Relaxed structures from a DFT study of a regular Si-Si bond near the interface of SiO2 on relaxed Si0.5Ge0.5(001)

They can include metastable forms and reference structures, such as a clean host or a free molecule. Learned potentials proposed many of the starting structures, and made any amorphous part.

A reaction's end (FGe47H5O72Si89), relaxed in r2SCAN:
214
Lattice="11.1006 0 0 0 11.1006 0 0.0499 0.6202 30.3851" pbc="T T T"
O 10.486 5.531 0.146
H 2.543 8.54 0.127
O 10.946 0.373 0.342
O 5.365 9.205 0.443
Ge 6.646 1.202 0.544
Ge 1.643 7.389 0.537
O 3.545 10.99 0.461
Si 4.699 4.822 0.683
Si 0.958 1.487 0.797
Si 6.628 6.307 0.751
Si 9.909 10.296 0.828
Si 9.544 4.457 0.916
Si 2.7 0.342 1.832
Si 5.886 8.317 1.768
Ge 5.6 2.965 1.922
Si 2.856 5.786 1.87
Ge 0.047 8.579 1.972
Si 8.23 0.198 2.066
Ge 10.989 3.049 2.121
Si 8.206 5.656 2.328
Ge 4.237 7.202 3.247
Ge 4.114 1.61 3.3
Si 1.464 4.417 3.307
Si 6.987 9.781 3.331
Si 1.514 9.912 3.307
Ge 9.704 7.188 3.39
Ge 9.604 1.597 3.476
Si 6.931 4.182 3.551
Ge 0.037 0.144 4.713
Ge 5.521 0.105 4.66
Si 2.782 3.019 4.715
Ge 0.033 5.735 4.73
Ge 5.513 5.693 4.748
Si 2.851 8.554 4.704
Si 8.357 8.542 4.798
Si 8.321 2.941 4.934
Ge 1.429 1.588 6.104
Ge 1.461 7.143 6.103
Ge 6.98 7.095 6.129
Si 4.153 9.898 6.127
Si 9.728 9.902 6.148
Ge 6.931 1.477 6.166
Si 4.114 4.351 6.151
Si 9.732 4.366 6.166
Si 2.786 0.16 7.501
Ge 0.034 2.987 7.528
Ge 5.545 2.967 7.517
Si 2.764 5.71 7.523
Si 8.344 5.704 7.53
Ge 0.04 8.537 7.524
Ge 5.572 8.539 7.506
Si 8.345 11.224 7.538
Ge 4.134 1.56 8.915
Ge 9.709 1.558 8.901
Si 1.426 4.346 8.919
Si 6.986 4.324 8.902
Ge 4.148 7.118 8.889
Ge 9.7 7.118 8.91
Si 1.445 9.902 8.916
Si 6.981 9.881 8.914
Si 2.791 2.99 10.292
Si 8.358 2.967 10.284
Ge 5.558 5.694 10.274
Ge 11.098 5.68 10.299
Si 2.802 8.521 10.293
Si 8.322 8.524 10.287
Ge 0.03 11.256 10.31
Ge 5.58 11.257 10.299
Si 9.684 9.88 11.649
Ge 1.45 1.597 11.707
Ge 7.006 1.584 11.699
Si 4.149 4.343 11.673
Si 9.697 4.31 11.694
Ge 1.436 7.079 11.671
Ge 6.962 7.109 11.678
Si 4.173 9.882 11.669
Si 8.313 5.673 13.037
Ge 11.07 8.484 12.996
Si 2.846 11.265 13.039
Ge 0.032 3.005 13.123
Ge 5.6 3.049 13.065
Si 2.772 5.647 13.086
Ge 5.54 8.509 13.09
Si 8.368 11.243 13.065
Si 1.39 9.884 14.275
Ge 4.26 1.579 14.432
Ge 9.711 7.004 14.415
Si 7.028 9.844 14.422
Ge 9.705 1.577 14.481
Si 6.938 4.447 14.516
Ge 4.074 7.087 14.471
Si 1.455 4.319 14.576
Si 2.623 8.518 15.729
Si 8.32 3.035 15.809
Si 8.389 8.46 15.773
Ge 0.079 11.214 15.78
Ge 5.715 11.239 15.822
Si 2.827 2.862 15.904
Ge 0.051 5.741 15.971
Ge 5.513 5.835 15.965
Ge 3.748 10.249 16.867
Si 2.008 0.84 16.98
Si 10.19 9.406 16.963
Si 0.834 7.755 17.095
Si 7.138 1.56 17.162
Ge 9.811 4.161 17.333
Si 4.225 4.256 17.253
Si 6.952 7.315 17.263
H 10.801 3.089 17.811
O 8.374 0.927 18.077
O 7.623 6.203 18.237
O 6.372 8.474 18.287
H 3.932 9.866 18.327
Si 5.497 2.624 18.42
O 3.266 5.067 18.362
O 9.796 9.839 18.51
O 1.826 0.726 18.642
O 1.057 7.651 18.743
O 4.323 1.545 18.822
Si 8.79 5.462 19.07
Si 8.909 11.001 19.206
O 0.856 5.176 19.506
Si 2.886 1.538 19.564
O 2.215 2.99 19.619
Si 2.341 4.571 19.601
O 9.825 6.607 19.597
O 6.183 3.08 19.818
Si 0.326 6.677 19.812
Si 6.541 9.096 19.776
O 7.577 10.331 19.846
O 9.838 0.663 20.312
O 5.095 9.612 20.322
O 8.101 4.77 20.373
O 7.061 7.956 20.822
Si 6.661 4.204 20.861
O 5.529 5.36 20.865
O 2.941 4.995 21.031
O 3.158 1.016 21.053
O 3.871 7.406 21.069
O 0.676 7.113 21.32
Si 4.168 5.889 21.541
Si 4.305 8.888 21.548
Si 10.405 11.389 21.792
O 3.006 9.709 22.017
O 9.943 9.86 22.002
O 0.907 11.42 22.052
Si 2.506 11.242 22.234
O 6.792 3.484 22.29
Si 6.838 7.931 22.43
O 5.417 8.679 22.734
O 9.714 1.244 22.887
Si 0.527 6.847 22.903
O 6.862 6.413 22.968
O 10.992 5.403 23.244
O 4.199 5.766 23.151
O 8.005 8.669 23.22
Si 9.543 9.068 23.34
O 1.944 6.985 23.644
O 10.6 7.893 23.551
O 3.065 0.606 23.677
Si 6.479 3.068 23.816
O 5.088 2.272 23.956
Si 9.212 1.95 24.247
O 7.604 2.018 24.297
O 9.777 3.435 24.253
Si 3.227 6.302 24.335
Si 10.091 4.968 24.517
Si 7.145 5.926 24.494
O 9.586 9.97 24.643
O 6.498 4.446 24.691
O 8.741 5.836 24.668
Si 3.992 1.39 24.752
O 3.954 7.446 25.203
O 2.862 5.049 25.27
O 3.032 2.433 25.519
O 6.548 7.05 25.501
O 9.726 1.221 25.596
O 10.902 5.142 25.898
Si 10.117 10.786 25.888
O 4.675 11.507 25.86
O 0.624 10.635 26.033
Si 5.186 7.56 26.247
Si 3.174 3.841 26.284
O 5.224 9.096 26.778
O 4.617 3.964 27.001
Si 4.477 10.498 27.131
O 9.432 10.199 27.234
O 2.881 10.305 27.334
O 4.965 6.517 27.448
Si 1.405 10.915 27.429
O 2.124 3.875 27.486
Si 10.625 5.081 27.483
O 1.324 1.394 27.703
O 9.12 5.59 27.823
O 10.791 3.557 28.057
Si 5.183 5.047 28.061
O 6.743 4.662 28.244
O 0.585 6.09 28.192
Si 1.154 2.88 28.282
Si 10.122 9.695 28.606
O 0.582 10.169 28.608
O 5.014 11.104 28.563
O 10.17 8.103 28.801
Si 7.985 5.395 28.956
Si 0.171 7.069 29.421
F 4.387 8.009 29.422
O 4.45 4.98 29.507
O 7.425 6.782 29.634
H 7.411 2.319 29.683
O 1.561 2.855 29.84
O 9.294 10.344 29.828
H 4.753 8.745 29.906
O 8.601 4.45 30.141
Si 5.06 11.308 30.194

A reaction's end (FGe47H5O72Si89), relaxed in r2SCAN:
214
Lattice="11.1006 0 0 0 11.1006 0 0.0499 0.6202 30.3851" pbc="T T T"
O 10.523 5.487 0.083
H 2.697 8.375 0.079
O 10.948 0.389 0.327
O 5.424 9.205 0.407
Ge 6.609 1.224 0.505
Si 4.327 4.805 0.51
Ge 1.629 7.388 0.528
O 3.551 10.944 0.454
Si 0.987 1.472 0.801
Si 7.037 6.53 0.828
Si 9.899 10.325 0.823
Si 9.603 4.444 0.915
H 6.035 5.398 1.064
Si 5.873 8.356 1.735
Si 2.735 0.338 1.822
Ge 5.561 3.053 1.82
Si 2.679 5.73 1.924
Si 8.196 0.221 2.04
Ge 0.083 8.64 1.957
Ge 10.999 3.01 2.127
Si 8.434 5.693 2.414
Ge 4.217 7.166 3.174
Ge 4.146 1.653 3.264
Si 6.981 9.792 3.323
Si 1.545 9.941 3.311
Si 1.396 4.38 3.39
Ge 9.582 1.586 3.466
Si 6.945 4.241 3.468
Ge 9.839 7.251 3.468
Ge 5.536 0.135 4.648
Ge 0.039 0.156 4.708
Si 2.797 3.009 4.723
Ge 5.525 5.715 4.704
Si 2.874 8.546 4.675
Ge 0.062 5.747 4.825
Si 8.374 8.569 4.793
Si 8.304 2.973 4.888
Ge 1.436 1.589 6.107
Si 4.138 4.366 6.131
Ge 6.989 7.108 6.107
Ge 1.515 7.16 6.135
Si 4.164 9.908 6.102
Ge 6.944 1.505 6.151
Si 9.708 4.371 6.175
Si 9.74 9.919 6.153
Si 2.792 0.155 7.493
Ge 0.036 2.996 7.521
Ge 5.555 2.981 7.509
Si 2.807 5.718 7.534
Si 8.332 5.714 7.532
Ge 0.054 8.547 7.525
Ge 5.586 8.556 7.489
Si 8.358 11.25 7.531
Ge 4.141 1.567 8.901
Ge 9.721 1.569 8.905
Si 6.986 4.333 8.908
Si 1.438 4.356 8.908
Ge 4.177 7.133 8.894
Ge 9.707 7.124 8.902
Si 1.455 9.908 8.92
Si 6.993 9.897 8.901
Si 2.797 2.993 10.283
Si 8.365 2.977 10.284
Ge 5.571 5.704 10.283
Ge 11.106 5.686 10.291
Si 2.814 8.526 10.293
Si 8.331 8.535 10.278
Ge 0.04 11.263 10.312
Ge 5.587 11.266 10.29
Si 9.692 9.885 11.647
Ge 1.459 1.605 11.705
Ge 7.013 1.589 11.696
Si 4.153 4.348 11.669
Si 9.705 4.318 11.691
Ge 1.443 7.084 11.667
Ge 6.977 7.12 11.679
Si 4.183 9.89 11.666
Si 8.323 5.679 13.038
Ge 11.076 8.486 12.994
Si 2.853 11.269 13.036
Ge 0.037 3.01 13.121
Ge 5.605 3.054 13.062
Si 2.775 5.65 13.084
Ge 5.547 8.514 13.088
Si 8.373 11.245 13.063
Si 1.397 9.887 14.272
Ge 4.265 1.584 14.429
Ge 9.717 7.008 14.419
Si 7.034 9.846 14.423
Ge 9.709 1.579 14.476
Si 6.944 4.451 14.514
Ge 4.08 7.091 14.467
Si 1.459 4.323 14.574
Si 2.627 8.519 15.728
Si 8.324 3.034 15.807
Si 8.389 8.459 15.779
Ge 0.082 11.214 15.774
Ge 5.716 11.24 15.817
Si 2.828 2.863 15.9
Ge 0.057 5.742 15.973
Ge 5.514 5.836 15.964
Ge 3.751 10.251 16.866
Si 2.009 0.84 16.974
Si 10.194 9.407 16.961
Si 0.838 7.756 17.097
Si 7.135 1.559 17.157
Si 4.221 4.258 17.25
Ge 9.82 4.154 17.331
Si 6.956 7.305 17.273
H 10.814 3.083 17.804
O 8.363 0.919 18.077
O 7.624 6.178 18.232
O 6.383 8.448 18.318
H 3.942 9.866 18.326
Si 5.492 2.625 18.412
O 3.265 5.065 18.365
O 9.8 9.84 18.508
O 1.822 0.727 18.635
O 1.057 7.652 18.747
O 4.32 1.549 18.824
Si 8.796 5.448 19.069
Si 8.906 10.995 19.204
O 0.862 5.182 19.525
Si 2.88 1.537 19.561
O 2.209 2.989 19.62
Si 2.345 4.569 19.608
O 9.824 6.603 19.589
O 6.183 3.087 19.805
Si 0.322 6.681 19.816
Si 6.552 9.08 19.802
O 7.585 10.317 19.854
O 9.834 0.665 20.306
O 5.104 9.603 20.338
O 8.11 4.76 20.378
Si 6.67 4.191 20.862
O 5.547 5.354 20.895
O 7.067 7.955 20.87
O 3.146 1.005 21.047
O 2.957 4.981 21.036
O 3.883 7.393 21.074
O 0.651 7.129 21.326
Si 4.177 5.879 21.554
Si 4.305 8.877 21.555
Si 10.394 11.385 21.786
O 2.995 9.69 22.004
O 9.882 9.873 22.008
O 0.896 11.377 22.035
Si 2.494 11.22 22.221
O 6.802 3.447 22.278
Si 6.823 7.932 22.477
O 5.399 8.682 22.76
O 9.746 1.268 22.881
Si 0.5 6.867 22.91
O 6.825 6.421 23.033
O 10.939 5.435 23.25
O 4.189 5.768 23.166
O 7.986 8.662 23.283
Si 9.52 9.09 23.363
O 1.926 6.983 23.639
O 10.601 7.935 23.568
O 3.05 0.584 23.665
Si 6.485 3.02 23.8
O 5.082 2.242 23.936
Si 9.202 1.954 24.233
O 9.673 3.471 24.214
O 7.59 1.943 24.272
Si 3.19 6.277 24.338
Si 10.044 4.984 24.52
Si 7.114 5.896 24.545
O 9.577 10.017 24.648
Si 3.993 1.353 24.734
O 6.53 4.388 24.685
O 8.715 5.877 24.724
O 2.79 4.994 25.217
O 3.9 7.386 25.265
O 3.045 2.39 25.524
O 9.75 1.266 25.592
O 6.467 6.936 25.611
O 4.678 11.455 25.828
O 10.882 5.091 25.891
Si 10.121 10.825 25.893
O 0.627 10.66 26.037
Si 3.181 3.82 26.244
Si 5.114 7.508 26.328
O 5.192 9.054 26.816
O 4.66 4.023 26.875
Si 4.473 10.482 27.125
O 9.438 10.236 27.239
O 2.877 10.286 27.326
Si 1.412 10.917 27.435
O 2.182 3.856 27.491
Si 10.63 5.063 27.48
O 4.832 6.547 27.596
O 1.354 1.391 27.728
O 9.117 5.541 27.833
O 10.835 3.556 28.077
Si 5.112 5.02 28.067
O 0.593 6.106 28.137
Si 1.199 2.881 28.298
O 6.687 4.778 28.328
O 5.009 11.123 28.532
Si 10.126 9.7 28.602
O 0.589 10.166 28.611
O 10.175 8.103 28.771
Si 7.995 5.44 28.99
O 4.306 4.665 29.435
Si 0.185 7.07 29.381
O 7.576 6.89 29.646
H 7.421 2.309 29.654
O 9.301 10.332 29.834
O 1.596 2.864 29.858
O 8.565 4.49 30.195
F 4.536 6.949 30.249
Si 5.064 11.269 30.169

A reaction's end (FGe47H5O72Si89), relaxed in r2SCAN:
214
Lattice="11.1006 0 0 0 11.1006 0 0.0499 0.6202 30.3851" pbc="T T T"
H 2.682 8.365 0.08
O 10.389 5.603 0.167
O 10.941 0.356 0.338
O 5.363 9.189 0.419
O 3.531 10.973 0.437
Ge 6.636 1.163 0.531
Ge 1.656 7.336 0.536
Si 4.683 4.798 0.719
Si 0.95 1.474 0.785
Si 6.605 6.308 0.755
Si 9.922 10.264 0.824
Si 9.51 4.467 0.921
Si 5.842 8.31 1.724
Si 2.701 0.328 1.814
Ge 5.614 2.934 1.921
Si 2.839 5.747 1.905
Ge 0.082 8.567 1.971
Si 8.225 0.162 2.052
Ge 10.974 3.044 2.099
Si 8.176 5.649 2.344
Ge 4.227 7.189 3.246
Ge 4.112 1.59 3.293
Si 1.447 4.381 3.321
Si 6.97 9.747 3.312
Si 1.524 9.909 3.311
Ge 9.709 7.177 3.377
Ge 9.594 1.579 3.455
Si 6.915 4.168 3.562
Ge 0.031 0.136 4.704
Si 2.778 2.992 4.718
Ge 0.023 5.717 4.73
Si 2.85 8.542 4.707
Ge 5.521 11.185 4.65
Ge 5.499 5.682 4.753
Si 8.354 8.529 4.785
Si 8.318 2.921 4.927
Ge 1.425 1.567 6.107
Ge 1.455 7.13 6.1
Ge 6.982 7.08 6.123
Si 4.154 9.884 6.127
Si 9.722 9.89 6.139
Ge 6.926 1.46 6.16
Si 4.104 4.335 6.152
Si 9.726 4.348 6.165
Ge 0.033 2.973 7.527
Ge 5.542 2.952 7.513
Si 2.757 5.698 7.523
Si 8.34 5.688 7.529
Ge 0.034 8.526 7.519
Ge 5.574 8.525 7.503
Si 2.785 11.243 7.501
Si 8.342 11.211 7.534
Ge 4.131 1.548 8.914
Ge 9.705 1.545 8.899
Si 1.422 4.335 8.92
Si 6.982 4.31 8.901
Ge 4.146 7.106 8.885
Ge 9.697 7.106 8.907
Si 1.441 9.886 8.914
Si 6.98 9.869 8.913
Si 2.79 2.979 10.292
Si 8.355 2.956 10.282
Ge 5.555 5.683 10.272
Ge 11.094 5.67 10.299
Si 2.8 8.509 10.291
Si 8.321 8.513 10.286
Ge 0.028 11.244 10.308
Ge 5.578 11.246 10.298
Si 9.683 9.869 11.649
Ge 1.448 1.587 11.705
Ge 7.004 1.574 11.699
Si 4.148 4.333 11.673
Si 9.694 4.3 11.693
Ge 1.434 7.069 11.671
Ge 6.96 7.099 11.677
Si 4.171 9.872 11.667
Si 8.312 5.664 13.038
Ge 11.07 8.476 12.997
Si 2.845 11.256 13.037
Ge 0.031 2.997 13.123
Ge 5.6 3.041 13.066
Si 2.771 5.639 13.085
Ge 5.539 8.501 13.089
Si 8.368 11.235 13.065
Si 1.39 9.877 14.275
Ge 4.258 1.572 14.431
Ge 9.709 6.997 14.416
Si 7.026 9.839 14.423
Ge 9.704 1.569 14.481
Si 6.938 4.44 14.519
Ge 4.073 7.081 14.47
Si 1.455 4.312 14.574
Si 2.625 8.513 15.729
Si 8.322 3.028 15.812
Si 8.387 8.457 15.774
Ge 0.081 11.209 15.78
Ge 5.713 11.234 15.822
Si 2.827 2.856 15.904
Ge 0.055 5.737 15.97
Ge 5.513 5.832 15.965
Ge 3.747 10.244 16.871
Si 2.008 0.836 16.983
Si 10.191 9.4 16.962
Si 0.837 7.752 17.096
Si 7.135 1.555 17.164
Ge 9.819 4.156 17.331
Si 4.222 4.255 17.251
Si 6.952 7.313 17.266
H 10.808 3.086 17.813
O 8.364 0.914 18.081
O 7.63 6.196 18.229
O 6.377 8.461 18.307
H 3.934 9.86 18.332
Si 5.497 2.628 18.422
O 3.26 5.069 18.357
O 9.798 9.832 18.51
O 1.827 0.727 18.646
O 1.064 7.653 18.745
O 4.324 1.55 18.83
Si 8.802 5.463 19.062
Si 8.911 10.992 19.207
O 0.859 5.186 19.527
Si 2.884 1.544 19.567
O 2.211 2.995 19.619
Si 2.343 4.576 19.603
O 9.829 6.616 19.592
O 6.184 3.09 19.821
Si 0.328 6.689 19.819
Si 6.547 9.085 19.794
O 7.59 10.314 19.862
O 9.847 0.664 20.302
O 5.102 9.611 20.336
O 8.114 4.776 20.368
Si 6.677 4.209 20.86
O 5.546 5.366 20.889
O 7.054 7.947 20.852
O 2.957 4.996 21.027
O 3.156 1.026 21.058
O 3.885 7.408 21.101
O 0.666 7.139 21.328
Si 4.177 5.885 21.556
Si 4.311 8.896 21.567
Si 10.409 11.397 21.786
O 3.013 9.72 22.03
O 9.915 9.879 22.006
O 0.909 11.407 22.054
Si 2.509 11.251 22.241
O 6.838 3.494 22.287
Si 6.828 7.936 22.46
O 5.418 8.705 22.761
O 9.739 1.276 22.871
Si 0.54 6.894 22.916
O 6.81 6.431 23.032
O 4.185 5.745 23.167
O 8.011 8.647 23.246
O 11.017 5.449 23.277
Si 9.537 9.093 23.353
O 1.971 7.05 23.634
O 10.625 7.947 23.574
O 3.069 0.629 23.681
Si 6.509 3.062 23.803
O 5.1 2.293 23.908
Si 9.227 1.969 24.233
O 9.744 3.474 24.217
O 7.615 1.993 24.286
Si 3.21 6.303 24.335
Si 10.093 4.993 24.523
Si 7.151 5.914 24.533
O 9.542 10.018 24.64
Si 4.024 1.414 24.731
O 6.539 4.42 24.707
O 8.75 5.877 24.668
O 2.753 5.055 25.238
O 3.983 7.385 25.247
O 3.086 2.455 25.529
O 9.769 1.261 25.583
O 6.552 6.974 25.617
O 4.756 11.543 25.819
O 10.881 5.123 25.919
Si 10.124 10.815 25.877
O 0.628 10.62 25.992
Si 3.132 3.88 26.267
Si 5.201 7.584 26.282
O 5.24 9.13 26.755
O 4.575 4.147 26.951
Si 4.511 10.553 27.096
O 9.456 10.236 27.234
O 2.915 10.401 27.242
Si 1.417 10.92 27.381
O 2.103 3.861 27.483
Si 10.581 5.037 27.499
O 4.926 6.674 27.624
O 1.287 1.395 27.651
O 9.076 5.563 27.811
O 10.747 3.504 28.041
Si 5.144 5.114 28.102
H 3.441 7.264 28.063
F 2.649 7.779 28.052
Si 1.123 2.86 28.265
O 6.69 4.705 28.259
O 0.546 5.983 28.263
O 5.028 11.133 28.536
Si 10.169 9.688 28.58
O 0.628 10.167 28.579
O 10.228 8.09 28.719
Si 7.961 5.403 28.966
Si 0.167 7.045 29.426
O 4.382 5.009 29.525
O 7.413 6.795 29.639
H 7.412 2.303 29.683
O 1.546 2.829 29.818
O 9.337 10.291 29.822
O 8.575 4.449 30.14
Si 5.048 11.262 30.177

A reaction's end (FGe47H5O72Si89), relaxed in r2SCAN:
214
Lattice="11.1006 0 0 0 11.1006 0 0.0499 0.6202 30.3851" pbc="T T T"
H 2.744 8.366 0.005
O 10.543 5.514 0.123
O 3.45 0.113 0.322
O 10.907 0.404 0.327
Ge 6.651 1.171 0.516
Si 6.71 6.714 0.487
Ge 1.696 7.363 0.471
Si 4.428 4.51 0.743
O 5.129 9.417 0.729
Si 0.898 1.531 0.81
Si 9.918 10.285 0.817
Si 9.537 4.495 0.896
H 5.721 5.389 0.968
Si 2.671 0.389 1.783
Si 5.868 8.462 1.83
Si 2.793 5.77 1.905
Ge 0.1 8.579 1.926
Ge 5.605 2.851 1.963
Si 8.227 0.18 2.059
Ge 10.935 3.078 2.139
Si 8.141 5.744 2.187
Ge 4.261 7.181 3.232
Ge 4.091 1.559 3.331
Si 1.425 4.404 3.341
Ge 9.697 7.184 3.327
Si 1.538 9.918 3.27
Si 6.998 9.823 3.404
Ge 9.583 1.592 3.471
Si 6.929 4.243 3.473
Ge 0.041 0.141 4.688
Ge 5.516 0.112 4.713
Si 2.777 3.012 4.722
Ge 5.512 5.689 4.739
Ge 11.102 5.748 4.729
Si 2.857 8.548 4.677
Si 8.389 8.541 4.79
Si 8.294 2.974 4.886
Ge 1.423 1.578 6.101
Si 4.115 4.352 6.148
Ge 6.99 7.094 6.112
Ge 1.452 7.155 6.085
Si 4.145 9.878 6.136
Si 9.743 9.905 6.143
Ge 6.925 1.521 6.164
Si 9.711 4.367 6.154
Ge 0.023 2.985 7.512
Ge 5.537 2.98 7.53
Si 2.757 5.716 7.507
Si 8.335 5.703 7.529
Ge 0.045 8.543 7.526
Ge 5.577 8.528 7.502
Si 8.345 11.24 7.516
Si 2.78 11.251 7.501
Ge 4.129 1.557 8.912
Ge 9.705 1.559 8.897
Si 1.42 4.347 8.903
Si 6.98 4.33 8.911
Ge 4.146 7.114 8.883
Ge 9.699 7.119 8.902
Si 1.444 9.9 8.924
Si 6.983 9.889 8.897
Si 2.784 2.99 10.283
Si 8.354 2.966 10.283
Ge 5.551 5.696 10.278
Ge 11.095 5.679 10.292
Si 2.803 8.518 10.292
Si 8.321 8.53 10.276
Ge 0.025 11.257 10.309
Ge 5.579 11.255 10.293
Si 9.68 9.878 11.648
Ge 1.446 1.599 11.703
Ge 7.004 1.581 11.698
Si 4.143 4.339 11.671
Si 9.695 4.31 11.69
Ge 1.434 7.076 11.669
Ge 6.96 7.115 11.672
Si 4.174 9.88 11.666
Si 8.31 5.674 13.031
Ge 11.067 8.482 12.995
Si 2.844 11.264 13.032
Ge 0.028 3.004 13.121
Ge 5.595 3.046 13.064
Si 2.768 5.643 13.086
Ge 5.539 8.508 13.09
Si 8.365 11.239 13.066
Si 1.39 9.884 14.271
Ge 4.256 1.575 14.43
Ge 9.705 7.002 14.415
Si 7.025 9.841 14.426
Ge 9.703 1.574 14.48
Si 6.938 4.447 14.513
Ge 4.075 7.084 14.47
Si 1.452 4.315 14.575
Si 2.624 8.518 15.724
Si 8.317 3.031 15.808
Si 8.382 8.455 15.779
Ge 0.08 11.213 15.779
Ge 5.711 11.236 15.823
Si 2.823 2.856 15.903
Ge 0.048 5.737 15.968
Ge 5.514 5.832 15.966
Ge 3.746 10.245 16.872
Si 2.007 0.837 16.987
Si 10.188 9.403 16.957
Si 0.833 7.753 17.085
Si 7.135 1.555 17.163
Si 4.224 4.249 17.246
Ge 9.814 4.153 17.332
Si 6.952 7.306 17.28
H 10.806 3.08 17.803
O 8.37 0.92 18.076
O 7.625 6.182 18.239
O 6.382 8.45 18.326
H 3.935 9.855 18.331
Si 5.494 2.621 18.42
O 3.27 5.068 18.354
O 9.797 9.833 18.506
O 1.827 0.727 18.65
O 1.058 7.651 18.733
O 4.327 1.541 18.839
Si 8.798 5.449 19.074
Si 8.912 10.994 19.204
O 0.864 5.178 19.505
Si 2.886 1.539 19.574
O 2.222 2.994 19.62
Si 2.35 4.575 19.597
O 9.829 6.602 19.594
O 6.182 3.093 19.812
Si 0.33 6.678 19.804
Si 6.553 9.089 19.808
O 7.586 10.325 19.855
O 9.846 0.657 20.305
O 5.105 9.615 20.344
O 8.113 4.763 20.383
Si 6.67 4.2 20.866
O 5.551 5.367 20.892
O 7.072 7.97 20.88
O 2.958 5.003 21.021
O 3.144 1.023 21.069
O 3.891 7.412 21.097
O 0.685 7.123 21.309
Si 4.18 5.889 21.553
Si 4.312 8.898 21.571
Si 10.399 11.377 21.789
O 3.006 9.713 22.029
O 9.912 9.854 21.998
O 0.898 11.395 22.061
Si 2.497 11.241 22.248
O 6.797 3.463 22.288
Si 6.831 7.955 22.488
O 5.412 8.713 22.771
O 9.715 1.242 22.879
Si 0.513 6.839 22.886
O 6.822 6.442 23.04
O 10.95 5.4 23.196
O 4.187 5.752 23.162
O 7.996 8.688 23.292
Si 9.544 9.073 23.353
O 10.587 7.883 23.538
O 1.922 6.959 23.647
O 3.046 0.607 23.697
Si 6.482 3.035 23.81
O 5.088 2.243 23.948
Si 9.203 1.942 24.236
O 9.718 3.444 24.219
O 7.594 1.968 24.288
Si 3.212 6.294 24.338
Si 10.068 4.97 24.484
Si 7.124 5.901 24.544
O 9.66 9.985 24.643
O 6.511 4.404 24.694
O 8.726 5.845 24.688
Si 3.994 1.376 24.765
O 3.939 7.445 25.202
O 2.858 5.044 25.281
O 3.067 2.438 25.547
O 9.742 1.24 25.59
O 6.497 6.948 25.619
O 10.931 5.121 25.837
Si 10.153 10.813 25.895
O 4.67 11.49 25.876
O 0.659 10.69 26.064
Si 3.207 3.851 26.299
Si 5.131 7.542 26.294
O 5.226 9.081 26.794
O 4.66 4.024 26.994
O 9.463 10.212 27.233
Si 4.487 10.484 27.154
Si 10.644 5.041 27.42
O 2.895 10.264 27.36
O 2.183 3.88 27.524
O 4.782 6.58 27.543
Si 1.441 10.924 27.467
O 9.126 5.522 27.732
O 1.428 1.396 27.772
O 10.822 3.515 27.975
Si 5.115 5.106 28.11
O 0.593 6.047 28.148
Si 1.189 2.89 28.296
O 6.684 4.843 28.347
Si 10.148 9.683 28.598
O 0.598 10.186 28.635
O 5.029 11.073 28.585
O 10.234 8.087 28.741
Si 8.049 5.456 28.932
Si 0.209 7.036 29.376
O 4.327 4.901 29.52
O 7.738 6.914 29.586
H 7.421 2.384 29.702
O 9.304 10.297 29.829
O 1.503 2.935 29.873
F 5.452 7.636 29.901
O 8.636 4.468 30.094
Si 4.984 11.353 30.205
